Simulation summary

When tBuNHNH2 adsorbed on α-cristobalite SiO2(101) with 4.9 single silanols per nm² (molecular adsorption, coverage 0.61 nm⁻²) is calculated with r2SCAN+rVV10, the substrate deformation energy E_def,sub is 0.33 eV, the adsorbate distortion energy is 0.07 eV, the interaction term of the adsorption energy, with adsorbate and surface in their deformed geometries is -1.46 eV and the nonlocal dispersion contribution to the adsorption energy is -0.23 eV.